Calculated properties

## H2S on clean Ni(111), associative (non-dissociative) adsorption at 1.20 nm⁻²
RPBE results
remark: at best metastable, as a reacted form is lower in r2SCAN+rVV10
shortest S-Ni bond length between adsorbate and surface: 2.20 Å

## atomic S adsorbed on bare NiSi(010), in the setting Pnma, whose b is the shortest axis, θ = 0.89 nm⁻²
r²SCAN+rVV10 results
remark: the thin slab distorts; the surface is metastable, as it has a lower form; a bond of the surface opens
shortest S-Ni bond length between adsorbate and surface: 2.35 Å
shortest S-Si bond length between adsorbate and surface: 2.21 Å